Simulation summary

hexagonal YAuSn (#186) by DFT-r2SCAN => average Bader volume per Y atom 16.3 Å^3, average Bader volume per Au atom 28.2 Å^3, average Bader volume per Sn atom 26.2 Å^3
orthorhombic HfNiPdPt (#47) by DFT-r2SCAN => hafnium 5d density of states at the Fermi energy per eV per hafnium atom 0.072, nickel 3d density of states at the Fermi energy per eV per nickel atom 0.086, palladium 4d density of states at the Fermi energy per eV per palladium atom 0.027, platinum 5d density of states at the Fermi energy per eV per platinum atom 0.026
rhombohedral Mg₂ZrNi₉ (#166) by DFT-r2SCAN => G 76.6 GPa, Young modulus 199 GPa, negative ratio of transverse to axial strain 0.30, calculated density 7.33 g/cm^3, bulk modulus of elasticity 165 GPa, universal elastic anisotropy index 0.23
rhombohedral Y₃RuZn₈ (#160) by DFT-r2SCAN => mean Bader charge on yttrium atoms 1.51 e, mean Bader charge on ruthenium atoms -0.81 e, mean Bader charge on zinc atoms -0.47 e
orthorhombic CuGe₃As₄ (#31) by DFT-r2SCAN => EFG V_zz (Cu) -1.72 ×10²¹ V/m², (V_xx − V_yy)/V_zz at the Cu site 0.13, Cu NQCC (absolute value) 9.17 MHz, highest zero-field quadrupole resonance frequency of the Cu nuclei 4.60 MHz
Co4Al3Ge (Pmmm) by DFT-r2SCAN => logarithmic volume derivative of the magnetic moment 1.91, bulk modulus of elasticity 185 GPa
MgNbIr2 (I4/mmm) by DFT-r2SCAN => interband ε_2 at 3 eV 26, interband ε_2 at 5 eV 12
cubic Ba₂ScIrO₆ (#225) by DFT-r2SCAN => volume per atom 13.5 Å³ per atom
orthorhombic AgMgVO₄ (#62) by DFT-HSE06 => calculated minimum direct band gap 3.92 eV, calculated band gap including spin-orbit coupling 3.77 eV
monoclinic CsBaF₃ (#15) by DFT-r2SCAN => electron effective mass along [101̄] 0.47 m0, electron effective mass along [010] 0.51 m0, electron effective mass along [101] 0.57 m0
AlB2-type terbium diboride by DFT-r2SCAN => unscreened Drude plasma frequency ħω_p 5.32 eV, minimum unscreened plasma energy over polarizations 4.82 eV, lowest-energy plasmon 17.99 eV, solar absorptance α_s (opaque) 54 %, luminous transmittance of a 10 nm thick film 52 %, hyperbolic bandwidth 0.00 eV
monoclinic SrAuZn (#12) by DFT-r2SCAN => EFG V_zz (Sr) -0.79 ×10²¹ V/m², (V_xx − V_yy)/V_zz at the Sr site 0.06, Sr NQCC (absolute value) 5.83 MHz, highest zero-field quadrupole resonance frequency of the Sr nuclei 0.971 MHz, EFG V_zz (Zn) 3.33 ×10²¹ V/m², (V_xx − V_yy)/V_zz at the Zn site 0.16
tetragonal Rb₂NaPuOF₅ (#107) by r2SCAN+U => formation energy from the elements -3.25 eV atom⁻¹
monoclinic N₂O₄ (dinitrogen tetraoxide) (#14) by r2SCAN+rVV10 => C46 -3.2 GPa
orthorhombic Ba₃Pd₂Al₉ (#71) by DFT-r2SCAN => interband ε_2 at 3 eV 12, interband ε_2 at 5 eV 6.0
orthorhombic BaSr₆Mg (#38) by DFT-r2SCAN => volume magnetization μ_0M 0.004 T, P(E_F) -8 %
trigonal PbTiSbO₆ (#163) by DFT-r2SCAN => formation energy from the elements -1.97 eV atom⁻¹
monoclinic LiInPaSe₃ (#11) by r2SCAN+rVV10 => magnitude of the Pa spin magnetic moment with spin-orbit coupling 0.86 μ_B
cubic Cs₂NaRhCl₆ (#225) by r2SCAN+rVV10 => Rh–Cl nearest-neighbor distance 2.36 angstrom, Na–Cl nearest-neighbor distance 2.74 angstrom, Cs–Cl nearest-neighbor distance 3.61 angstrom
MgNiRh2N (P4/mmm) by DFT-r2SCAN => Ni–N nearest-neighbor distance 1.86 angstrom, Rh–N nearest-neighbor distance 2.04 angstrom, Mg–Rh nearest-neighbor distance 2.76 angstrom
tetragonal CaCuSi₃ (#107) by DFT-r2SCAN => CIE L* 80, color coordinate a* -2, CIELAB b* (+ yellow, − blue) -2, metric chroma C*_ab 3
Tm6TeO12 (R-3) by DFT-r2SCAN => hole effective mass m_h* in the (001) plane 3.0 m0, m*_h,∥c 11 m0
rhombohedral Ca₃Ag₂InAl₆ (#166) by DFT-r2SCAN => interband ε_2 at 0.5 eV 85, interband ε_2 at 0.75 eV 53, interband ε_2 at 1 eV 35, interband ε_2 at 1.25 eV 28, interband ε_2 at 1.5 eV 24, interband ε_2 at 2 eV 20
Na2Ga2Te3Se (C2) by r2SCAN + spin-orbit coupling => hole-band spin splitting 21 meV, coefficient α of the SOC-induced valence-band spin splitting 0.30 eV Å, conduction band spin-splitting energy 0.00 meV, k-linear conduction-band spin-splitting coefficient 0.19 eV Å
orthorhombic CuSbF₇ (#74) by DFT-r2SCAN => magnitude of the Cu spin magnetic moment with spin-orbit coupling 0.75 μ_B
Cs2SCl6 (Fm-3m) by r2SCAN+rVV10 => EFG V_zz (Cs) 0.00 ×10²¹ V/m², EFG V_zz (S) 0.00 ×10²¹ V/m², EFG V_zz (Cl) 24.7 ×10²¹ V/m², (V_xx − V_yy)/V_zz at the Cl site 0.00, Cl NQCC (absolute value) 48.7 MHz, highest zero-field quadrupole resonance frequency of the Cl nuclei 24.4 MHz
monoclinic C₇H₄N₂O₂Se (#4) by r2SCAN+rVV10 shifted to the HSE06 gap => long-wavelength refractive index 1.95, ion-clamped dielectric constant 3.79, real part of the complex refractive index at 589 nm 2.08, optical anisotropy Δn in the long-wavelength limit 0.567, refractive-index anisotropy at 589 nm 0.743, Abbe value 6.0
beta-NaSn, Mössbauer signal from 119Sn nuclei by DFT-r2SCAN => chemical isomer shift of tin relative to SnO₂ or CaSnO₃ 2.42 mm/s, nuclear quadrupole splitting of Sn 0.60 mm/s, EFG V_zz (Sn) -6.76 ×10²¹ V/m², (V_xx − V_yy)/V_zz at the Sn site 0.63
triclinic C₁₆H₁₂ClFO₂S (#2) by r2SCAN+rVV10 => energy above the convex hull 245 meV/atom, atomization energy per atom 5.09 eV atom⁻¹, calculated density 1.60 g/cm^3
NiPS4 (C2/m) by r2SCAN+rVV10 => logarithmic volume derivative of the magnetic moment 0.07, bulk modulus of elasticity 30.3 GPa
hexagonal RbAgPo (#194) by r2SCAN+rVV10 => conduction-band density-of-states effective mass 0.042 m0, effective density of states in the conduction band at 300 K 2.2e+17 per cm³, E_CB2 − E_CB1 0.62 eV, m_h* 0.33 m0, effective hole mass for density of states calculations 0.79 m0, effective density of states for holes at T = 300 K 1.8e+19 per cm³
tetragonal Eu₂ClF₃ (#115) by DFT-r2SCAN => volume magnetization μ_0M 1.42 T